| compound | case | theory | remark | result |
|---|---|---|---|---|
| near-interface Si dangling bond (back bonds: 2 N, 1 O) in Si4O5N2 on Si(001) | 1.9 Å into the amorphous Si4O5N2 from interface 1, total charge 0, reaction: Si-H → bare Si + H on a nearby anion | r2SCAN + transition-state theory with a kT/h prefactor | one path at one site in one model; not checked against measurements | log10 of the zero-point-corrected forward rate per second (at 125 °C) -28.9; log10 of the zero-point-corrected forward rate per second (at 400 °C) -11.6; log10 of the zero-point-corrected reverse rate per second (at 125 °C) 8.1; log10 of the zero-point-corrected reverse rate per second (at 400 °C) 10.3 |
| near-interface O dangling bond bonded to three Hf for a-HfO2 on 1L-MoS2 | 1.8 Å into the amorphous HfO2 from interface 1, total charge 0, reaction: O-H + H′2 → O-H′ + HH′ | HSE06+D3(BJ) + transition-state theory with a kT/h prefactor | one path at one site in one model; not checked against measurements | log10 of the zero-point-corrected forward rate per second (at 125 °C) 1.1; log10 of the zero-point-corrected forward rate per second (at 400 °C) 6.2; log10 of the zero-point-corrected reverse rate per second (at 125 °C) 2.4; log10 of the zero-point-corrected reverse rate per second (at 400 °C) 6.9 |
| regular aluminum-oxygen bond near the interface of amorphous Al2O3 on amorphous InGaZnO4 | 0.3 Å into the amorphous InGaZnO4 from interface 1, total charge 0, reaction: among the atoms of Al-O + H2, a step that breaks In-O, Zn-O, Zn-O and H-H and forms Zn-O, Zn-H, Zn-O and O-H | r2SCAN+rVV10 + transition-state theory with a kT/h prefactor | one path at one site in one model; a more direct path may be much lower; not checked against measurements | log10 of the zero-point-corrected forward rate per second (at 125 °C) -9.3; log10 of the zero-point-corrected forward rate per second (at 400 °C) 0.0; log10 of the zero-point-corrected reverse rate per second (at 125 °C) 2.6; log10 of the zero-point-corrected reverse rate per second (at 400 °C) 7.0 |
| a Si dangling bond (backed by two Si and one O) near the interface of Al2O3 on Si(001) | 0.6 Å into the Si from interface 1, the upper (001) face of Si against Al2O3, total charge 0, reaction: Si-H + HF → Si-F + H2 | r2SCAN+rVV10 + transition-state theory with a kT/h prefactor | one path at one site in one model; not checked against measurements | log10 of the zero-point-corrected forward rate per second (at 125 °C) -6.6; log10 of the zero-point-corrected forward rate per second (at 400 °C) 1.6; log10 of the zero-point-corrected reverse rate per second (at 125 °C) -5.1; log10 of the zero-point-corrected reverse rate per second (at 400 °C) 2.5 |
| silicon dangling bond with two Si neighbors and one O neighbor, near the interface of a HfO2/SiO2 bilayer on Si(001) | 0.5 Å into the Si from interface 4, the lower (001) face of Si against SiO2, total charge 0, reaction: Si-H + H2S → Si-SH + H2 | r2SCAN+rVV10 + transition-state theory with a kT/h prefactor | one path at one site in one model; not checked against measurements | log10 of the zero-point-corrected forward rate per second (at 125 °C) -5.3; log10 of the zero-point-corrected forward rate per second (at 400 °C) 2.4 |
| oxygen vacancy close to the interface between amorphous SiO2 and (-201) β-Ga2O3 | 1.0 Å into the β-Ga2O3 from interface 1, total charge 0, reaction: the O vacancy + H2 → 2 H on its cations | r2SCAN+rVV10 + transition-state theory with a kT/h prefactor | one path at one site in one model; not checked against measurements | log10 of the zero-point-corrected forward rate per second (at 125 °C) -8.9; log10 of the zero-point-corrected forward rate per second (at 400 °C) 0.3; log10 of the zero-point-corrected reverse rate per second (at 125 °C) -10.4; log10 of the zero-point-corrected reverse rate per second (at 400 °C) -0.7 |
| an O vacancy near the interface of amorphous HfO2 on amorphous InGa3Zn2O8 | 6.3 Å into the amorphous InGa3Zn2O8 from interface 2, total charge +2, reaction: H in the O vacancy + H on a nearby anion → the vacancy + H2 | r2SCAN + transition-state theory with a kT/h prefactor | one path at one site in one model; may include a change elsewhere in the stack; not checked against measurements | log10 of the zero-point-corrected forward rate per second (at 125 °C) -14.9; log10 of the zero-point-corrected forward rate per second (at 400 °C) -3.3; log10 of the zero-point-corrected reverse rate per second (at 125 °C) 9.2; log10 of the zero-point-corrected reverse rate per second (at 400 °C) 10.9 |
| V_O near the m-HfO2(001)/a-SiO2 interface | 0.5 Å into the monoclinic HfO2 from interface 2, total charge +1, reaction: H in the O vacancy → the vacancy + H on a nearby anion | r2SCAN + transition-state theory with a kT/h prefactor | one path at one site in one model; not checked against measurements | log10 of the zero-point-corrected forward rate per second (at 125 °C) -17.9; log10 of the zero-point-corrected forward rate per second (at 400 °C) -5.1; log10 of the zero-point-corrected reverse rate per second (at 125 °C) 10.3; log10 of the zero-point-corrected reverse rate per second (at 400 °C) 11.6 |
| Si DB backed by three N atoms near the interface of Si3N4 with the polar faces of GaN | 1.0 Å into the amorphous Si3N4 from interface 2, the N face, (000-1), of GaN against Si3N4, total charge 0, reaction: Si-H + H2O → Si-OH + H2 | HSE06 + transition-state theory with a kT/h prefactor | one path at one site in one model; not checked against measurements | log10 of the zero-point-corrected forward rate per second (at 125 °C) -8.7; log10 of the zero-point-corrected forward rate per second (at 400 °C) 0.4; log10 of the zero-point-corrected reverse rate per second (at 125 °C) -5.5; log10 of the zero-point-corrected reverse rate per second (at 400 °C) 2.3 |
| an O vacancy near the interface of amorphous Al2O3 on amorphous SiO2 | 0.6 Å into the amorphous Al2O3 from interface 1, total charge 0, reaction: the O vacancy + H2 → 2 H on its cations | RPBE + transition-state theory with a kT/h prefactor | one path at one site in one model; not checked against measurements | log10 of the zero-point-corrected forward rate per second (at 125 °C) 6.0; log10 of the zero-point-corrected forward rate per second (at 400 °C) 9.1; log10 of the zero-point-corrected reverse rate per second (at 125 °C) -7.1; log10 of the zero-point-corrected reverse rate per second (at 400 °C) 1.3 |
| a regular O atom near the interface of amorphous HfO2 on amorphous InGaZn4O7 | 2.9 Å into the amorphous InGaZn4O7 from interface 2, total charge +1, reaction: O-H → H on another O, sought towards the channel's middle | HSE06 + transition-state theory with a kT/h prefactor | one path at one site in one model; the reactants have a lower arrangement; not checked against measurements | log10 of the zero-point-corrected forward rate per second (at 125 °C) 10.1; log10 of the zero-point-corrected forward rate per second (at 400 °C) 11.5 |
| O vacancy in the vicinity of the a-InGaZnO4/a-SiO2 interface | 5.9 Å into the amorphous SiO2 from interface 2, total charge 0, reaction: Si-Si + HF → Si-F + H-Si | HISS + transition-state theory with a kT/h prefactor | one path at one site in one model; the reactants have a lower arrangement; not checked against measurements | log10 of the zero-point-corrected forward rate per second (at 125 °C) -7.4; log10 of the zero-point-corrected forward rate per second (at 400 °C) 1.1 |